## Ga2Al3N3P2 [R3m]
SevenNet-0 (machine-learned potential) results
G_VRH: 33.06 GPa
E_VRH: 87.75 GPa
elastic stiffness constant C11: 112.7 GPa
elastic stiffness constant C12: 42.44 GPa
elastic stiffness constant C13: 73.07 GPa
elastic stiffness constant C33: 222.3 GPa

## orthorhombic FeTeSe [Pmn2_1]
PET-OMat-S (machine-learned potential) results
G_VRH: 74.38 GPa
E_VRH: 183.3 GPa
Hill-averaged Poisson ratio: 0.232
polycrystalline longitudinal sound velocity: 5.266 km/s
S-wave velocity of the polycrystalline material: 3.111 km/s
Debye temperature Θ_D from the average sound velocity: 385.2 K

## KAgCdSeS [P-1]
PET-MAD-S 1.6+D3(BJ) (machine-learned potential) results
G_VRH: 8.30 GPa
E_VRH: 22.09 GPa
highest Γ-point phonon frequency of the simulation cell: 336.4 cm⁻¹
Hill-averaged Poisson ratio: 0.331
polycrystalline longitudinal sound velocity: 2.668 km/s
S-wave velocity of the polycrystalline material: 1.342 km/s

## tetragonal ZrNiSi [I4/mmm]
MACE-MPA-0 (machine-learned potential) results
G_VRH: 95.95 GPa
E_VRH: 241.0 GPa
elastic stiffness constant C11: 256.4 GPa
elastic stiffness constant C12: 110.4 GPa
elastic stiffness constant C13: 110.0 GPa
elastic stiffness constant C33: 313.9 GPa